Computed values

AlFeSrO4 (space group I-4)
functional: r²SCAN+U
V/N: 15.0 A^3/atom